{"formula": "BaY2PtO5", "sg": "P4/mbm", "case": "(001) surface, half a plane of O termination above BaPt, from the bulk band edges", "xc": "r2SCAN", "ionization energy [eV]": 4.6}
{"formula": "ordered ZnTe0.8S0.2", "sg": "Imm2", "case": "self-trapped electron polaron", "xc": "r2SCAN+rVV10", "remark": "no self-trapped carrier was found", "trapping energy [eV]": 0.00}
{"formula": "La2Ag3Ga", "sg": "Pmm2", "case": "(111) surface, AgGa termination above 2 La", "xc": "r2SCAN", "work function [eV]": 3.0}
{"formula": "cubic LaTiO3", "sg": "Pm-3m", "case": "(210) surface, ending in half a plane of TiO2 over LaO", "xc": "r2SCAN", "work function [eV]": 3.4}